1. Si(100)-(2×1), with one Cl on each dimer atom, one impact of a neutral 50 eV Ar atom, incident at 75° from the normal, on a line that passes 1.52 Å from Cl 1.9 Å above the top and 0.90 Å from Cl 1.9 Å above the top, slab at 0 K, depths below the host's highest atom, negative above it: r2SCAN molecular dynamics (remark: one trajectory, not a mean) slab KE at t = 25.9 fs 0.01 eV, slab KE at t = 30.1 fs 0.02 eV, slab KE at t = 51.1 fs 0.05 eV, slab KE at t = 58 fs 1.06 eV, slab KE at t = 68.8 fs 2.84 eV, slab KE at t = 96.5 fs 5.21 eV